Calculated properties

[DFT-HSE06] Ge2Te3 (space group Cc, #9): calculated least direct gap = 0.82 eV